Simulation summary

Compound, Space group, Case, Method, Remark, Result
IGZO (InGaZnO4), P2/m, "hafnium at the indium position paired with lithium at the zinc position, cations ordered, energetically most favourable configuration at each charge", HSE06, the supercell may bias an open shell's anisotropy; not checked against measurements, "strain derivative of the defect formation energy, dE_f/dε, for biaxial tension in the (001) plane, q = +1, EF at the VBM 27 meV/%; formation energy strain slope, uniaxial tension ∥ [100], q = +1, EF − E_VBM = 0 -7 meV/%"
α-quartz silica, -, "arsenic at the silicon position paired with a native oxygen interstitial, charge -1, atom: Si with 5 O at 1.67 to 1.87 Å, 1.7 Å from the defect", HSE06 ΔSCF on r2SCAN geometries, such values missed their lab check; the frozen core may make Si's shifts 10 to 20% too large, Si 2p core-level binding energy shift from the defect-free crystal -1.56 eV
reaction RuCp2* → Ru(Cp)* + (Cp)* on Ru(0001) precovered with 1.3 (Cp) per nm², -, A = 1.59 nm², harmonic transition-state theory on optB88-vdW//rev-vdW-DF2, "the same calculation in rev-vdW-DF2 missed its lab check on clean surfaces' barriers; DFT didn't follow the whole path; may be too fast, as any rise to the separated fragments isn't counted", "log10(k1/s⁻¹), forward step, T = 200 °C -2.3; log10(k1/s⁻¹), forward step, T = 300 °C 0.3; log10(k1/s⁻¹), forward step, T = 400 °C 2.2; log10 of the reactive sticking probability at 300 °C, assuming no blocking by the layer -8.3"